First-principles data

CaLaY2 (No. 166)
functional: r2SCAN meta-GGA
density of states at the Fermi energy: 1.31 per eV per atom

Pd3PtIn4 (No. 146)
functional: r2SCAN meta-GGA
density of states at the Fermi energy: 0.30 per eV per atom

HfPtGa (P-62c)
functional: r2SCAN meta-GGA
density of states at the Fermi energy: 0.34 per eV per atom

Y4Ru3Ga (No. 123)
functional: r2SCAN meta-GGA
density of states at the Fermi energy: 0.57 per eV per atom

YScPt6 (P4/mmm)
functional: r2SCAN meta-GGA
density of states at the Fermi energy: 0.73 per eV per atom

Ag6Zn6In (No. 191)
functional: r2SCAN meta-GGA
density of states at the Fermi energy: 0.23 per eV per atom

NbVP (P-62m)
functional: r2SCAN meta-GGA
density of states at the Fermi energy: 0.38 per eV per atom

ZrNiRu2B (No. 123)
functional: r2SCAN meta-GGA
density of states at the Fermi energy: 0.25 per eV per atom